First-principles data

| Crystal | Symmetry | System | Theory | Remark | Result | expt. |
|---|---|---|---|---|---|---|
| beta-Si3N4 | No. 176 | at 6 GPa | HSE06+BSE | - | binding energy of the lowest direct exciton 0.435 eV; refractive index at 589 nm with excitons 2.044 | Si3N4 (β, P63/m) at ambient pressure: refractive index = 2.05 (at 589 nm, least principal value); Si3N4 (γ, spinel, Fd-3m) at ambient pressure: exciton binding energy = 0.65 eV (approximate) |
| rhombohedral LiFeF6 | No. 148 | sheared by +1.8% between the [0001] and [11-20] axes | G0W0+BSE | - | binding energy of the lowest direct exciton 3.712 eV; energy of the lowest bright exciton 3.744 eV | - |
| orthorhombic CuC2N3 | No. 63 | biaxially strained by -2% in the (001) plane | HSE06+BSE | - | binding energy of the lowest direct exciton 0.707 eV; energy of the lowest bright exciton 3.248 eV; refractive index at 589 nm with excitons 2.296 | - |
| cubic Fr2KYCl6 | No. 225 | - | HSE06+BSE | - | binding energy of the lowest direct exciton 1.597 eV; energy of the lowest bright exciton 5.123 eV; refractive index at 589 nm with excitons 1.794 | - |
| monoclinic GaTaO4 | No. 12 | in the InTaO4 lattice | G0W0+BSE | - | binding energy of the lowest direct exciton 0.623 eV; energy of the lowest bright exciton 4.931 eV; refractive index at 589 nm with excitons 2.115 | - |
| trigonal La2H2ClI3 | No. 156 | in the Y2H2ClI3 lattice | HSE06+BSE | doubtful | binding energy of the lowest direct exciton 0.471 eV; energy of the lowest bright exciton 3.318 eV; refractive index at 589 nm with excitons 2.521 | - |
| CsKCl2 | R-3m | - | HSE06+BSE | - | binding energy of the lowest direct exciton 1.609 eV; energy of the lowest bright exciton 2.789 eV; refractive index at 589 nm with excitons 1.615 | - |
| Na2ZrF6 | P-31m | - | HSE06+BSE | - | binding energy of the lowest direct exciton 3.810 eV; energy of the lowest bright exciton 6.096 eV; refractive index at 589 nm with excitons 1.525 | - |